Calculated properties

Task: estimate the PBE+D3(BJ) result for a two-dimensional crystal of hexagonal WS₂ (tungsten(IV) sulfide) in P6₃/mmc (1L).
Answer: formation energy -0.85 eV/atom

Q: What does RPBE give for WC-type niobium(III) nitride in P-6m2 (remark: doubtful: it includes the strain energy of another functional's geometry)?
A: The formation energy is -1.00 eV/atom.
Experimentally, NbN (phase not stated) has a formation enthalpy of -59 kcal/mol (298 K).

Task: estimate the DFT (r2SCAN) result for a neutral C interstitial in rhombohedral CaMgGe₂Si₂ in R3m (periodic cell with 24 atoms).
Answer: density of states within about 0.4 eV of the Fermi level 0.113 states/eV per atom

Task: estimate the PET-OMat-S+D3(BJ) (machine-learned potential) result for rhombohedral ordered InP₀.₈Sb₀.₂ (11-20) in R3m (4.2 Å thin film).
Answer: surface energy 0.59 J/m2

Task: estimate the PBE+D3(BJ) result for a two-dimensional crystal of tetragonal SiS₂ (silicon(IV) sulfide) in P4₂/nmc (1L).
Answer: cleavage energy 0.31 J/m2

Task: estimate the SCAN result for monoclinic Pb₃ZrHfSnO₉ in Pm.
Answer: mean electron effective mass 0.37 m_e

Q: What does PBE+D3 give for the (100) surface of tetragonal BaPbO3 in I4/mcm (12.0 Å film)?
A: The electron affinity is 5.91 eV.

Task: estimate the PBE+D3 result for the (010) surface of KNa2Cl3 in Immm (11.8 Å film).
Answer: ionization energy 6.42 eV

Q: What does LAK give for a substitutional Nb impurity at the Ta site in hexagonal TaMoSe₄ in P-6m2 (1 out of 4)?
A: The density of states within about 0.4 eV of the Fermi level is 0.337 states/eV per atom.

Q: What does PET-OMat-S (machine-learned potential) give for chalcopyrite zinc tin antimonide?
A: The formation energy is -0.05 eV/atom.

Task: estimate the DFT (PBE) result for monoclinic ScGaO₃ (001) in C2/m (17.6 Å thin film).
Answer: electron affinity 4.04 eV

Task: estimate the DFT (PBE) result for a sheet of MnPtSe3S.
Answer: net magnetic moment 0.50 μB/atom

Q: What does RPBE give for a neutral Al vacancy in orthorhombic Ga₃AlN₂As₂ in Cmm2 (vs. pure elements, 32 atoms/cell) (remark: doubtful: it includes the strain energy of another functional's geometry)?
A: The formation energy is 1.79 eV.

Task: estimate the r2SCAN+rVV10 result for trigonal CdBeSeTe in P3m1.
Answer: volume 25.2 Å³/atom

Task: estimate the DFT (r2SCAN) result for the (111) surface plane of awaruite (Ni₃Fe) (8.1 Å thin film).
Answer: net magnetic moment 1.28 μB/atom

Task: estimate the DFT (PBEsol) result for orthorhombic Cd₂ZnSeTe₂ (010) in Imm2 (8.7 Å thin film).
Answer: ionization energy 5.16 eV

Q: What does SevenNet-0 (machine-learned potential) give for LaY5Al2O12 in Cm?
A: The volume is 13.8 Å³/atom.

Task: estimate the DFT (r2SCAN) result for tetragonal germanium disulphide (110) in I-42d (13.8 Å thin film) (remark: doubtful: it includes the strain energy of another functional's geometry).
Answer: surface energy 0.59 J/m2

Task: estimate the DFT (PBEsol) result for a substitutional Cd impurity at the Cr site in tetragonal CaCr₂O₄ (calcium chromite) in I4₁/amd (1 out of 8).
Answer: lattice constant a 6.169 Å, lattice constant c 8.720 Å, mean distance from the doped site to its 6 nearest neighbours 2.300 Å and change in volume per atom 2.601 %

Q: What does DFT (PBEsol) give for rhombohedral Mg₂SnSiO₆ in R3 (remark: doubtful)?
A: The hole mass (harmonic mean over directions) is 2.087 m_e.

Task: estimate the DFT (PBE) result for Al6AsPN4 in Cm.
Answer: hole mass (harmonic mean over directions) 0.978 m_e and energy of mixing from Al3PN2 and Al3AsN2 in the Cmc21 structure 1.880 meV/atom

Q: What does r2SCAN+D3(BJ) give for sphalerite-type cadmium(II) selenide?
A: The hole mass (harmonic mean over directions) is 0.234 m_e.
Measurements on CdSe (P63mc) find a hole mass of 0.6 m_e.

Task: estimate the DFT (r2SCAN) result for scheelite thorium orthogermanate (001) (8.6 Å thin film).
Answer: mean distance to the nearest neighbour 1.862 Å, distance between the film's outermost nuclei 7.459 Å and shortest distance between two atoms 1.752 Å

Task: estimate the HSE06@PBE result for the (110) surface of zinc-blende MgSe in F-43m (4.2 Å film).
Answer: ionization energy 7.07 eV